Simulation summary

* Al(C2H5)3* ⟶ Al(C2H5)2* + C2H5* on Al/Ni-terminated NiAl(110) with a PF3 areal density of 2.1 per nm², periodic surface cell of 0.94 square nanometres: harmonic transition-state theory on rev-vdW-DF2 (remark: this method missed its lab check on clean surfaces' barriers; may be too fast, as any rise to the separated fragments isn't counted) base-10 logarithm of the forward reaction rate constant in s⁻¹ at 200 °C 12.4, base-10 logarithm of the forward reaction rate constant in s⁻¹ at 300 °C 12.5, base-10 logarithm of the forward reaction rate constant in s⁻¹ at 400 °C 12.6, log₁₀ of the reaction probability per gas-surface collision at 300 °C, without blocking by the layer 0.0